{"compound": "NiMoF6", "space_group": "R-3", "system": "-1.2% uniaxial strain along [0001]", "method": "HSE06", "magnetization M [μB per atom]": 0.0}